formula	system	method	remark	core-level Co 2p3/2 binding-energy shift (relative to the substrate's own line) [eV]
bare CoSi2(111), ending in a Si-Co-Si trilayer	surface Co atom (bonded to 7 Si, and to Si of the adsorbate; 0.5 Å below the adsorbate-free surface's top heavy atom) beside intact adsorbed SiF2, coverage 0.91 per nm²	RPBE ΔSCF on r2SCAN+rVV10 geometries	its lab check passed, but had no case like this	0.01